Computed values

* a-In-Zn-O (cation ratio In:Zn = 1:2), O atom (bonded to 1 In and 3 Zn; 3.78 Å from the defect) at an O vacancy holding one H (charge -1; as H on metal; the missing O was bonded to 1 In and 3 Zn; nearest metals Zn at 1.9 Å, Zn at 2.1 Å, In at 2.3 Å, Zn at 2.4 Å and Zn at 2.8 Å): HSE06 on r²SCAN geometries (remark: such values missed their lab check; a learned potential made the glass; it may ionize in a larger cell; metals trap two of the electrons, and in HSE06 such forms are almost never as stable as charge +1) C_Q(¹⁷O) 3.96 MHz
* amorphous mixed oxide of indium, gallium and zinc in the atomic proportions 1:1:4, O atom (of a hydroxyl; neighbours Zn at 1.93 Å (which has 4 O), In at 2.22 Å (7 O); H at 0.965 Å; 0.97 Å from the defect) at interstitial H (charge -1; as a hydroxyl; nearest metals Zn at 2.5 Å, In at 2.6 Å, Zn at 2.9 Å, In at 2.9 Å and Zn at 3.4 Å): r²SCAN ΔSCF (remark: a learned potential made the glass; metals trap two of the electrons, and in HSE06 such forms are almost never as stable as charge +1; includes a lasting rearrangement of the glass; without the cell's charged background, about 0.2 eV higher per unit of positive charge) ΔEB(O 1s) with respect to the pristine-film O average 1.22 eV
* deprotonation of [Hf(C2H5NO2)(OH)2(H2O)3]²⁺ in water to give [Hf(C2H4NO2)(OH)2(H2O)3]⁺ and H⁺, ligand, in any protonation state: glycinate: ωB97M-V/SMD//B3LYP-D4 with no outer waters and a literature proton hydration energy (remark: this method missed its lab check; the method's mean absolute error on like measurements is 4.1 log units) acid ionization constant (pK_a) at 25 °C -0.8, standard Gibbs energy of reaction (ΔrG°) at 25 °C -4.6 kJ mol⁻¹
* isolated slab with 6 metal-atom layers built from bulk antipolar Pbca Hf0.5Zr0.5O2 in the (100) orientation, indices in the a, b, c = 10.0, 5.2, 5.1 Å setting, Hf/Zr alternating plane by plane, after adsorption of 2 HCl per side per 27 Å² cell: r²SCAN+rVV10 (remark: not checked against measurements) effective coordination number (ECoN) of cation layer 1, counted from the surface (average of the two surfaces) 6.7, effective coordination number (ECoN) of cation layer 2, counted from the surface (average of the two surfaces) 6.8, effective coordination number (ECoN) of cation layer 3, counted from the surface (average of the two surfaces) 6.9
* non-crystalline In2O3, O atom (bonded to 4 In; 3.30 Å from the defect) at an O vacancy with one H 3.8 Å away (charge -1; as H on metal; the missing O was bonded to 3 In; the metals nearest to the vacant site are In at 1.8 Å, In at 1.9 Å, In at 2.2 Å, In at 3.5 Å and In at 3.5 Å): HSE06 on r²SCAN geometries (remark: such values missed their lab check; a learned potential made the glass; it may ionize in a larger cell; metals trap two of the electrons, and in HSE06 such forms are almost never as stable as charge +1) C_Q(¹⁷O) 2.69 MHz
* non-crystalline Ru72W18C10, liquid-quenched: r²SCAN on PBEsol geometries (remark: one sample is partly crystalline; a learned potential made the glass) rough fraction of the site-projected N(EF) on Ru sites 86 %, rough fraction of the site-projected N(EF) on W sites 13 %, rough fraction of the site-projected N(EF) on C sites 1 %
* TaF5 on Si-terminated TaSi2(10-12) with 6.5 I atoms per nm² preadsorbed, surface cell area 1.53 nm²: optB88-vdW//rev-vdW-DF2 (remark: the same calculation in rev-vdW-DF2 missed its lab check on clean surfaces; the surface itself rearranges; an adsorbed state may be short-lived; the search may have missed a lower arrangement of the layer) chemisorption or physisorption energy (negative if bound) -0.60 eV
* gaseous MoCpCl(CO)3, name: tricarbonylchloro(cyclopentadienyl)molybdenum: binary-encounter-Bethe (BEB) theory on G0W0 levels//ωB97X-D3(BJ) (remark: not checked against measurements) maximum of the total ionization cross section σ_ion(E) for electron collisions 30.0 Å², electron energy at the peak of the ionisation cross section 76 eV
* one O atom on free-standing graphene with a trivacancy: r²SCAN+rVV10 (remark: barely checked against measurements) energy required to remove the atom from its most stable site to the free-atom state 7.51 eV, formation energy at the deepest site with ½ O2 as reference -4.71 eV, energy of the most stable site referenced to the pristine-sheet adatom -5.72 eV
* Zn2SnO4 (P4122), interstitial Ni: hybrid DFT (HSE06) (remark: this charge state isn't settled) shortest Ni–O bond length, q = +3 1.89 angstrom, shortest Ni–O bond length, q = +2 2.05 angstrom, shortest Ni–O bond length, q = +1 1.86 angstrom
* 2H-WSe2, nitrogen–vacancy defect pair (NSe–VSe), 2H polytype, at the measured lattice, charge +1, C3v symmetry, local vibrational mode: the 2nd highest of 2: DFT (r2SCAN) fractional contribution of the defect's nitrogen atom to the kinetic energy of the mode 0.81, fraction of the mode's kinetic energy on a W atom 1.94 Å from the defect's N atom 0.06, mode KE fraction on one W at 1.95 Å from defect N (higher of 2 values) 0.06, lesser of the fractional contributions to the mode kinetic energy from the 2 W neighbours 1.95 Å away from the N of the defect 0.06, polar angle θ of the displacement relative to c (defect N) 0 deg
* reaction Sc(Me-amd)Cp2(g) + 3 Al(CH3)3(g) → Al3Sc(s) + 21/5 CpH(g) + 2 HCN(g) + 47/5 H2(g), Me-amd: N,N'-dimethylacetamidinate: CCSD(T) with measured sublimation enthalpies and rev-vdW-DF2's formation energy of the solid reaction enthalpy ΔH at T = 298 K 10.14 eV
* clean (100) facet of the cubic polymorph of TaN (distorted structure), C atom (bonded to 3 H and Pt; C-Pt 2.03 Å) of intact adsorbed Pt(MeCp)Me3, adsorbed at a surface density of 0.65 × 10¹⁴ per cm²: r²SCAN+rVV10 (remark: the thin slab distorts; the surface is metastable, as it has a lower form; partly dissociated, with a bond stretched by over 18%) r(C-H) 1.10 angstrom, vertical distance above the highest heavy atom of the adsorbate-free surface 2.0 angstrom
* HfSiO4 (I41/amd), La on Hf's site next to La on Hf's site, charge -1, spin 1/2, about C2h symmetry, nucleus: Si with 4 O at 1.60 to 1.61 Å, 1.61 Å from the atom with the most spin, mean of 2 alike: hybrid DFT (HSE06) (remark: the isotropic part lacks core polarization) eigenvalue of A(²⁹Si) closest to zero 14.0 MHz, median-magnitude eigenvalue of A(²⁹Si) 15.1 MHz, largest-magnitude principal value of the ²⁹Si hyperfine tensor 15.5 MHz
* SiH2Br2 + AlH3 → SiH3Br + AlH2Br (gas-phase ligand exchange): transition-state theory with Eckart tunneling on r²SCAN-D4//ωB97X-D3(BJ) (remark: not checked against measurements; overstated, as the saddle lies below the reactants) log10(k∞/cm³ molecule⁻¹ s⁻¹) at 100 °C -12.0, log10(k∞/cm³ molecule⁻¹ s⁻¹) at 200 °C -12.2, log10(k∞/cm³ molecule⁻¹ s⁻¹) at 300 °C -12.4, log10(k∞/cm³ molecule⁻¹ s⁻¹) at 400 °C -12.5
* F-43m BP with [Mg_B] = 1.3×10²¹ cm⁻³ (3.12% of B sites), regularly spaced neutral dopants, constrained to the pristine r2SCAN cell, no SO coupling: DFT (r2SCAN) (remark: not checked against measurements; its carriers are neither clearly free nor bound) band velocity ratio to the undoped crystal, valence band, unfolded from the dopant superlattice, at the one-hole-per-dopant level 0.82, spectral weight remaining in the unfolded VB where the Fermi level would lie for one hole per dopant 53 %, Mg-projected weight of the valence band at the energy reached by one hole per dopant 3.3 %, replaced-atom fraction of the undoped host valence band at the level that one hole per dopant would reach 1.4 %
* bare Co(0001), surface Co atom (bonded to 9 Co, and to Al of the adsorbate; level with the adsorbate-free surface's top heavy atom; one of 3 alike) beside the adsorbed product of the step AlMe3 → AlMe2* + Me*, coverage 1.19 per nm²: r²SCAN ΔSCF on r²SCAN+rVV10 geometries (remark: its lab check passed, but had no case like this; the product may have lower forms; about the mean of a spin-split line) Co 2p3/2 binding energy shift relative to the substrate peak -0.07 eV, Co 2p3/2 core-level shift excluding final-state screening, relative to the same line of the substrate -0.14 eV, relaxation contribution to the Co 2p3/2 chemical shift with respect to the substrate peak 0.07 eV
* Ga-terminated GaAs(001) capped with Al2O3, As atom (bonded to 3 Ga at 2.37 to 2.46 Å and 1 Mg at 2.50 Å; bonded to the added Mg; 2.2 Å into the GaAs from the interface) at a Ga dangling bond (backed by two As and one O) with Mg in place of the Ga (charge 0; at the interface) in a stack: r²SCAN ΔSCF on HSE06 geometries (remark: atoms' shifts narrowly missed their lab check; one small model of the interface; includes a wider rearrangement of the stack; atoms move off their sites; the defect has rebonded away from its first site) ΔEB(As 3d) with respect to the mean EB inside the GaAs without the defect -0.68 eV
* glassy MgSiO3, one triplet O2 molecule, at one cell's bottleneck, in a ring of 2 Mg, 4 Si and 6 O atoms, centred 1.97 Å from the nearest atom of the undisturbed glass, closest contact O to O 2.25 Å: PBE0-D3(BJ) on r²SCAN+rVV10 geometries (remark: not checked against measurements; a learned potential made the glass; bonds of the glass change; the search can miss sites where the gas takes an electron or reacts; a lower path may be missing) permeation activation energy EP (maximum along the most favorable pathway through the glass, measured from the free gas) 2.91 eV, Ea for diffusion (highest transition state on the easiest route through the glass vs. the most stable site) 2.43 eV
* InGaZnO4 (amorphous, low density, 5.24 g/cm³), Ga atom (neighbours O at 1.80, 1.84, 1.85 and 1.91 Å; nearest metal In at 3.11 Å; 3.76 Å from the defect) at interstitial H (charge +1; as a hydroxyl; nearest metals Ga at 2.4 Å, Ga at 2.6 Å, In at 2.8 Å, In at 3.1 Å and Zn at 3.3 Å): HSE06 on r²SCAN geometries (remark: such values missed their lab check; a learned potential made the glass; includes a lasting rearrangement of the glass) NQCC C_Q for Ga-71 -15.2 MHz, electric field gradient asymmetry parameter 0.78
* clean monoclinic HfO2(001) slab, surface Hf atom (bonded to 4 O and H; 0.9 Å below the adsorbate-free surface's top heavy atom) beside intact adsorbed B2H6, adsorbed at a surface density of 0.95 × 10¹⁴ per cm²: r²SCAN ΔSCF on r²SCAN+rVV10 geometries (remark: its lab check passed, but had no case like this; the surface is metastable, as it has a lower form; its calibration, in a metal, may not carry over; at best metastable, as a reacted form is lower; a bond of the surface opens; less sure for a transition metal in a compound) BE(Hf 4f7/2) relative to E_vac of the surface prior to adsorption (single-line experimental calibration) 22.46 eV
* Zr (P63/mmc), interstitial carbon (C_i), lowest-energy site, C coordinated by 6 Zr, C from CH4 with H2 released: RPBE on rescaled r²SCAN geometries (remark: the same calculation in r2SCAN missed its lab check on heats of solution) dissolution energy neglecting zero-point vibrations -0.32 eV, dissolution energy with r2SCAN zero-point correction -0.87 eV
* the gas-phase dissociative ionization e⁻ + Ru(vtms)(CO)3 → Ru(vtms)(CO)2⁺ + CO + 2 e⁻, vtms: vinyltrimethylsilane: r²SCAN-D4//ωB97X-D3(BJ) (remark: not checked against measurements) thermochemical reaction threshold ΔE(0 K) 8.39 eV
* a-Ga-Zn-O (cation ratio Ga:Zn = 1:2), Zn atom (neighbours O at 1.92, 2.06 and 2.28 Å; H at 1.55 Å; nearest metal Zn at 3.26 Å; 1.55 Å from the defect) at interstitial H (charge -1; as H on metal; nearest metals Zn at 1.6 Å, Ga at 2.9 Å, Zn at 3.0 Å, Zn at 3.2 Å and Ga at 3.4 Å): DFT (r2SCAN) (remark: not checked against measurements; a learned potential made the glass; usually not the lowest form at this charge; without the cell's charged background, about 0.2 eV higher per unit of positive charge; with the core hole its sign may differ) Zn 1s binding energy shift in the initial-state approximation, relative to the Zn mean in the pristine film -0.10 eV, defect-induced initial-state shift in the Zn 1s binding energy of the same atom -0.34 eV